A neutral vacancy on the iridium sublattice in calcium iridium oxide Ca$_{3}$IrO$_{6}$ [No. 148] (Wyckoff position 3a at (0, 0, 0), Ir-rich limit) was studied in r2SCAN, where its formation energy of the unrelaxed defect equals 12.61 eV and its change in total magnetization equals 3 μB.
Within r2SCAN, a neutral P vacancy in Tb5Ru19P12 [P-62m] (site 3f at 0.81 0 0, P-rich) is found to have a formation energy of the unrelaxed defect of 5.40 eV and a ΔM$_{tot}$ (excluding 4f moments) of 0.0 μB.
A neutral Sn vacancy in inverse spinel Zn2SnO4 [Imma] (Sn-rich) was studied in r2SCAN, where its formation energy of the unrelaxed defect equals 11.45 eV and its change in total magnetization equals 2 μB.
Within r2SCAN, a neutral vacancy on the molybdenum sublattice in molybdenum selenide Mo$_{3}$Se$_{4}$ [No. 148] (Mo-rich growth conditions) is found to have a formation energy of the unrelaxed defect of 2.80 eV and a change in total magnetization of 0.0 μB.
Within r2SCAN, a neutral Be vacancy in chalcopyrite BeSiAs2 [I-42d] (Be-rich) is found to have a formation energy of the unrelaxed defect of 2.98 eV and a change in total magnetization of 0.0 μB.
A neutral vacancy on the copper sublattice in tetragonal Ba$_{2}$YCu$_{3}$O$_{6}$ (2h site at (0.5, 0.5, 0.14), Cu-rich conditions) was studied in r2SCAN, where its formation energy of the unrelaxed defect equals 2.55 eV and its change in total magnetization equals 0.9 μB.
A neutral Au vacancy in Ca6AgAu2 [Immm] (site 4j at 0.5 0 0.13, Au-rich) was studied in r2SCAN, where its formation energy of the unrelaxed defect equals 2.11 eV and its change in total magnetization equals 0.0 μB.
Within r2SCAN+rVV10, a neutral vacancy on the manganese sublattice in manganese niobium selenide Mn$_{2}$NbSe$_{6}$ [No. 12] (Mn-rich growth conditions) is found to have a formation energy of the unrelaxed defect of 3.71 eV and a change in total magnetization of -6.6 μB.
A neutral vacancy on the silver sublattice in silver chromium sulfide AgCrS$_{2}$ [No. 160] (Ag-rich growth conditions) was studied in r2SCAN, where its formation energy of the unrelaxed defect equals 0.79 eV.
Within r2SCAN, a neutral Si vacancy in BaIr2Si2 [P21/c] (site 4e at 0.44 0.65 0.69, Si-rich) is found to have a formation energy of the unrelaxed defect of 4.07 eV and a change in total magnetization of 0.0 μB.
A neutral vacancy on the oxygen sublattice in diopside (CaMgSi$_{2}$O$_{6}$) (Wyckoff position 8f (0.14, 0.25, 0.68), in the O-rich limit) was studied in r2SCAN, where its formation energy of the unrelaxed defect equals 6.35 eV and its change in total magnetization equals 0.0 μB.
Within r2SCAN, a neutral vacancy on the palladium sublattice in La-Pd compound La$_{7}$Pd$_{3}$ [No. 186] (Pd-rich growth conditions) is found to have a formation energy of the unrelaxed defect of 2.26 eV.
A neutral vacancy on the tellurium sublattice in WC-type ZrTe (Te-rich growth conditions) was studied in r2SCAN, where its formation energy of the unrelaxed defect equals 4.59 eV and its change in total magnetization equals 0.0 μB.
Within r2SCAN, a neutral Ga vacancy in Mg2Rh5GaB2 [P4/mbm] (Ga-rich) is found to have a formation energy of the unrelaxed defect of 3.10 eV and a change in total magnetization of 0.0 μB.
Within r2SCAN+rVV10, a neutral vacancy on the silicon sublattice in SbSiSe$_{3}$ [No. 148] (Si-rich growth conditions) is found to have a formation energy of the unrelaxed defect of 3.88 eV and a change in total magnetization of 0.0 μB.
A neutral vacancy on the oxygen sublattice in CsPO$_{2}$F$_{2}$ [No. 62] (O-rich growth conditions) was studied in r2SCAN, where its formation energy of the unrelaxed defect equals 4.25 eV and its change in total magnetization equals 0.0 μB.
A neutral vacancy on the yttrium sublattice in barium yttrium manganese oxide BaYMn$_{2}$O$_{5}$ [No. 129] (Y-rich growth conditions) was studied in r2SCAN+U, where its formation energy of the unrelaxed defect equals 11.12 eV and its change in total magnetization equals 0.0 μB.
A neutral vacancy on the vanadium sublattice in vanadium oxide V$_{2}$O$_{5}$ [No. 12] (V-rich growth conditions) was studied in r2SCAN+rVV10, where its formation energy of the unrelaxed defect equals 16.41 eV and its change in total magnetization equals 1 μB.
A neutral Co vacancy in SmCo2In [Pmma] (site 2e at 0.25 0 0.92, Co-rich) was studied in r2SCAN, where its formation energy of the unrelaxed defect equals 1.29 eV and its ΔM$_{tot}$ (excluding 4f moments) equals 3.2 μB.
Within r2SCAN, a neutral vacancy on the platinum sublattice in bismuth platinum selenide BiPtSe [No. 198] (Pt-rich growth conditions) is found to have a formation energy of the unrelaxed defect of 0.72 eV and a change in total magnetization of 0.0 μB.
A neutral vacancy on the arsenic sublattice in lanthanum zinc arsenide LaZn$_{3}$As$_{3}$ [No. 62] (Wyckoff 4c, x = 0.14, y = 0.25, z = 0.57, arsenic-rich) was studied in r2SCAN, where its formation energy of the unrelaxed defect equals 2.61 eV.
A neutral vacancy on the indium sublattice in Ag$_{2}$In$_{2}$GeS$_{6}$ [No. 9] (Wyckoff position 4a at (0.02, 0.41, 0.3), In-rich limit) was studied in r2SCAN, where its formation energy of the unrelaxed defect equals 5.62 eV and its change in total magnetization equals 1 μB.
Within r2SCAN, a neutral vacancy on the barium sublattice in barium rhodium silicide BaRh$_{2}$Si$_{2}$ [No. 14] (Ba-rich growth conditions) is found to have a formation energy of the unrelaxed defect of 3.75 eV and a change in total magnetization of 0.0 μB.
A neutral vacancy on the carbon sublattice in hafnium titanium carbide Hf$_{2}$Ti$_{2}$C$_{3}$ [No. 12] (Wyckoff position 2a at (0, 0, 0), C-rich limit) was studied in r2SCAN, where its formation energy of the unrelaxed defect equals 2.65 eV and its change in total magnetization equals 0.0 μB.
A neutral vacancy on the mercury sublattice in mercury cadmium oxide HgCd$_{5}$O$_{6}$ [No. 12] (Hg-rich growth conditions) was studied in r2SCAN, where its formation energy of the unrelaxed defect equals 3.11 eV.
Within r2SCAN, a neutral vacancy on the oxygen sublattice in Nd$_{2}$GeO$_{5}$ [No. 14] (lattice site 4e, (x, y, z) = (0.39, 0.71, 0.52), at the O-rich chemical potential) is found to have a formation energy of the unrelaxed defect of 4.28 eV and a ΔM$_{tot}$ (excluding 4f moments) of 0.0 μB.
A neutral vacancy on the niobium sublattice in titanium niobium carbide TiNb$_{2}$C$_{2}$ [No. 15] (lattice site 4e, (x, y, z) = (0, 0.43, 0.25), at the Nb-rich chemical potential) was studied in r2SCAN, where its formation energy of the unrelaxed defect equals 4.95 eV and its change in total magnetization equals 0.0 μB.
Within r2SCAN, a neutral vacancy on the cadmium sublattice in cadmium zinc selenide CdZn$_{7}$Se$_{8}$ [No. 216] (Cd-rich growth conditions) is found to have a formation energy of the unrelaxed defect of 3.77 eV.
A neutral Ga vacancy in Co3GaAl2 [P4/mmm] (Ga-rich) was studied in r2SCAN, where its formation energy of the unrelaxed defect equals 2.47 eV and its change in total magnetization equals 0.0 μB.
A neutral Sn vacancy in Co2MnSn [Fm-3m] (Sn-rich) was studied in r2SCAN (remark: ends as Co on Sn's site beside a vacancy of Co), where its formation energy of the unrelaxed defect equals 4.76 eV and its change in total magnetization equals 4.4 μB.
Within r2SCAN, a neutral vacancy on the cobalt sublattice in Co-V-Al compound Co$_{2}$VAl [No. 225] (Co-rich growth conditions) is found to have a formation energy of the unrelaxed defect of 2.19 eV and a change in total magnetization of -3 μB.
Within r2SCAN, a neutral vacancy on the selenium sublattice in La$_{2}$Cu(SeO$_{3}$)$_{4}$ [No. 14] (lattice site 4e, (x, y, z) = (0.13, 0.17, 0.37), at the Se-rich chemical potential) is found to have a formation energy of the unrelaxed defect of 7.99 eV and a change in total magnetization of 0.0 μB.